| crystal | case | theory | remark | quadrupole coupling C_Q of ¹¹⁵In [MHz] |
|---|---|---|---|---|
| reduced-density amorphous InGaZnO4 (ρ = 5.53 g cm⁻³) | In atom (bonded to 5 O; 2.39 Å from the defect) at an O vacancy (charge 0; the missing O was bonded to 2 In and 2 Ga; nearest metals Ga at 1.7 Å, In at 1.8 Å, In at 2.4 Å, Ga at 2.5 Å and In at 3.3 Å) | HSE06 on r2SCAN geometries | such values missed their lab check, which had only other elements; a learned potential made the glass | 320 |